{"compound": "hydroxylated (-111) face of monoclinic-phase HfO2 bearing 2.3 terminal and 2.3 bridging OH groups per square nanometer", "system": "C atom (in C3H9HfNO; bonded to 3 H and N) of the adsorbed product of the step (O)2Hf(NEtMe)2* + H2O → (O)2Hf(NEtMe)(OH)* + HNEtMe (earlier: Hf(NEtMe)4 binds at O-H and loses NEtMe as HNEtMe, then the grafted group loses NEtMe as HNEtMe to another O-H), adsorption density 0.76 nm⁻²", "method": "r2SCAN+rVV10", "remark": "the product may have lower forms", "distance from C to its nearest bonded H neighbour [Å]": 1.09, "largest bonded C–H distance [Å]": 1.10, "d_C-N [Å]": 1.45, "vertical position with respect to the top non-H surface atom prior to adsorption [Å]": 3.3}
{"compound": "α-cristobalite SiO2(101) with 4.9 single silanols per nm²", "system": "C atom (bonded to 3 H and N; one of 6 alike) of intact adsorbed Al(NMe2)3, coverage 0.61 per nm²", "method": "r2SCAN+rVV10", "remark": "at best metastable, as a reacted form is lower", "distance from C to its nearest bonded H neighbour [Å]": 1.09, "largest bonded C–H distance [Å]": 1.10, "d_C-N [Å]": 1.46, "vertical position with respect to the top non-H surface atom prior to adsorption [Å]": 1.8}
{"compound": "bare α-Al2O3 (0001) substrate", "system": "C atom (in CH3; bonded to 3 H, and to Al of the surface) of reacted AlHMe2 (split into CH3Al (on O), H (on Al) and CH3 (on Al)), adsorption density 0.73 nm⁻²", "method": "r2SCAN+rVV10", "remark": "other products may be lower", "distance from C to its nearest bonded H neighbour [Å]": 1.09, "largest bonded C–H distance [Å]": 1.10, "carbon–aluminum bond distance to the surface [Å]": 1.95, "vertical position with respect to the top non-H surface atom prior to adsorption [Å]": 2.5}
{"compound": "clean Mo(110)", "system": "C atom (bonded to 3 H and C, and to Mo of the surface) of intact adsorbed acetylacetone (enol), adsorption density 0.89 nm⁻²", "method": "r2SCAN+rVV10", "distance from C to its nearest bonded H neighbour [Å]": 1.09, "largest bonded C–H distance [Å]": 1.15, "internuclear distance of the carbon-carbon bond [Å]": 1.50, "carbon–molybdenum bond distance to the surface [Å]": 2.55, "vertical position with respect to the top non-H surface atom prior to adsorption [Å]": 2.6}
{"compound": "clean Co(0001)", "system": "C atom (bonded to 3 H and C) of intact adsorbed EtOH, adsorption density 1.19 nm⁻²", "method": "r2SCAN+rVV10", "distance from C to its nearest bonded H neighbour [Å]": 1.09, "largest bonded C–H distance [Å]": 1.10, "internuclear distance of the carbon-carbon bond [Å]": 1.51, "vertical position with respect to the top non-H surface atom prior to adsorption [Å]": 3.5}
{"compound": "bare Ru(0001)", "system": "C atom (in C3H9Si; bonded to 3 H and Si) of reacted SiHMe3 (split into C3H9Si (on Ru) and H (on Ru)), coverage 0.99 per nm²", "method": "r2SCAN+rVV10", "remark": "other products may be lower", "distance from C to its nearest bonded H neighbour [Å]": 1.09, "largest bonded C–H distance [Å]": 1.10, "d_C-Si [Å]": 1.89, "vertical position with respect to the top non-H surface atom prior to adsorption [Å]": 3.5}
{"compound": "bare amorphous InGaZnO4", "system": "C atom (in C2H6N; bonded to 3 H and N; one of 2 alike) of reacted Ti(NMe2)4 (split into C6H18N3Ti (on O and Zn) and C2H6N (on Ga)), coverage 0.86 per nm²", "method": "r2SCAN+rVV10", "remark": "one small patch, and a learned potential made the glass; other products may be lower", "distance from C to its nearest bonded H neighbour [Å]": 1.09, "largest bonded C–H distance [Å]": 1.10, "d_C-N [Å]": 1.45, "vertical position with respect to the top non-H surface atom prior to adsorption [Å]": 0.1}
{"compound": "bare W(110)", "system": "C atom (in C2H5; bonded to 2 H and C, and to 3 W of the surface) of reacted EtI (split into C2H5 (on W) and I (on W)), coverage 0.88 per nm²", "method": "r2SCAN+rVV10", "remark": "other products may be lower", "distance from C to its nearest bonded H neighbour [Å]": 1.12, "largest bonded C–H distance [Å]": 1.14, "internuclear distance of the carbon-carbon bond [Å]": 1.53, "distance from C to the nearest surface W atom [Å]": 2.30, "d_max(C–W_surf) [Å]": 2.43, "vertical position with respect to the top non-H surface atom prior to adsorption [Å]": 1.7}
{"compound": "gaseous methanol (MeOH)", "system": "C atom (bonded to 3 H and O), molecule in isolation", "method": "r2SCAN+rVV10", "distance from C to its nearest bonded H neighbour [Å]": 1.09, "largest bonded C–H distance [Å]": 1.10, "d_C-O [Å]": 1.42}
{"compound": "bare Si(100) p(2×2) surface with tilted dimers", "system": "C atom (bonded to 3 H and Pt; C-Pt 2.10 Å) of intact adsorbed Pt(MeCp)Me3, adsorption density 0.85 nm⁻²", "method": "r2SCAN+rVV10", "remark": "partly dissociated, with a bond stretched by over 18%; at best metastable, as a reacted form is lower", "distance from C to its nearest bonded H neighbour [Å]": 1.09, "largest bonded C–H distance [Å]": 1.10, "vertical position with respect to the top non-H surface atom prior to adsorption [Å]": 4.4}
{"compound": "clean wurtzite ZnO(10-10)", "system": "C atom (in C2H6N; bonded to 3 H and N; one of 4 alike) of the adsorbed product of the step Hf(NMe2)3* → Hf(NMe2)2* + NMe2* (earlier: Hf(NMe2)4 dissociates at its bond to NMe2), adsorption density 0.75 nm⁻²", "method": "r2SCAN+rVV10", "remark": "the product may have lower forms", "distance from C to its nearest bonded H neighbour [Å]": 1.09, "largest bonded C–H distance [Å]": 1.11, "d_C-N [Å]": 1.46, "vertical position with respect to the top non-H surface atom prior to adsorption [Å]": 2.1}
{"compound": "H-terminated Si0.5Ge0.5(100)-(2×1) (one H per dimer atom)", "system": "C atom (in C6H18N3Sn; bonded to 3 H and N; one of 6 alike) of reacted Sn(NMe2)4 (split into C6H18N3Sn (on Ge) and C2H6N (on Si)), adsorption density 0.82 nm⁻²", "method": "r2SCAN+rVV10", "remark": "one random arrangement of the alloy; other products may be lower", "distance from C to its nearest bonded H neighbour [Å]": 1.09, "largest bonded C–H distance [Å]": 1.10, "d_C-N [Å]": 1.46, "vertical position with respect to the top non-H surface atom prior to adsorption [Å]": 3.4}